LuUO4 in Fddd, #70; DFT (r2SCAN); bulk modulus of elasticity 186 GPa; shear modulus 87 GPa; Young's modulus E 225 GPa
NaCu2P in Cmcm, #63; DFT (r2SCAN); bulk modulus of elasticity 59 GPa; shear modulus 30 GPa; Young's modulus E 78 GPa
ScNiGa2 in Cmcm, #63; DFT (r2SCAN); bulk modulus of elasticity 119 GPa; shear modulus 69 GPa; Young's modulus E 174 GPa
KLi(N3)2 in C2/c, #15; DFT (r2SCAN); bulk modulus of elasticity 20 GPa; shear modulus 9 GPa; Young's modulus E 23 GPa